First-principles data

At the PET-MAD-S 1.6 (machine-learned potential) level, tetragonal PbSn4SeTe4 [I4mm] shows a lowest zone-center optical phonon frequency (negative if imaginary) of -79.16 cm-1.
According to PW91, tetragonal Cs2PdHgICl5 [I4mm] has a m_e* of 0.71 m_e.
According to optB88-vdW, monoclinic Mo2As3P [Cm] has a density of states within about 0.4 eV of the Fermi energy of 0.348 states/eV per atom.
According to PBE, trigonal LiFeSSe [P3m1] has a density of states within about 0.4 eV of the Fermi energy of 0.815 states/eV per atom.
As measured, AlN (P63mc) has an ionisation energy of 9.5 eV (air-exposed epitaxial film, unchanged after sputter and anneal, synchrotron ARUPS). At the rSCAN level, the (001) surface of AlN [Fm-3m] (6.1 Å film) shows an ionization potential of 5.08 eV.
At the MACE-MPA-0 (machine-learned potential) level, monoclinic TiMoN2O2 [C2/m] shows a lowest zone-center optical phonon frequency (negative if imaginary) of 70.76 cm-1.
At the PBE level, the (100) surface of CrGeTe2 [Pnnm] (10.2 Å film) shows a net magnetic moment μ of 1.00 μB per atom.
Experimentally, PbS (Fm-3m) has an electron affinity of 4.6 eV (300 K). At the PBEsol level, the (0 0 1) surface of B1 PbS (film thickness 8.9 Å) shows an EA of 3.58 eV.
At the PBEsol level, InGa4P5 [R3m] shows a cell parameter a of 3.905 Å, a lattice constant c of 48.01 Å, a mass density of 4.309 g/cm³, an average nearest-neighbor distance of 2.368 Å and a shortest interatomic distance of 2.343 Å.
At the LDA level, a neutral V_{C} center (site 2 of 2) in graphite (C) [P63/mmc] (supercell of 36 atoms) (remark: doubtful: the moment doesn't fit the electron count, so bands are partly filled on this k-mesh) shows a total magnetic moment per cell of 0.744 μB and a largest local magnetic moment (spin contribution) of 0.167 μB.
According to PBEsol, the (1 1 0) surface of tetragonal Mg4ZnO5 [I4/m] (film thickness 9.4 Å) has an EA of 2.39 eV.
At the PBE level, thiospinel CuTi2S4 [Fd-3m] shows a maximum zone-centre vibrational frequency of the computational cell of 392.3 cm-1.
At the PBE level, triclinic In2AlGa5O12 [P1] shows a mass density of 5.659 g/cm³, an average nearest-neighbor distance of 1.906 Å, a cell parameter a of 6.312 Å, a b-axis lattice constant of 6.540 Å, a lattice constant c of 6.774 Å and an average bond length from Ga to its 4 closest atoms of 1.904 Å.
At the PBEsol level, the (0 1 0) surface of orthorhombic LuYNi2In [Amm2] (film thickness 3.8 Å) shows a vacuum work function of 3.32 eV.
At the r2SCAN+D3(BJ) level, a neutral V_{Mo} center (site 1 of 2) in hexagonal Mo3SnS8 [P-6m2] (supercell of 36 atoms) shows an average outward movement of the atoms coordinating the defect site of 0.057 Å and a maximum change in position of a host atom of 0.331 Å.
According to LDA, YTaMo4 [F-43m] has a density of states within about 0.4 eV of the Fermi energy of 0.629 states/eV per atom.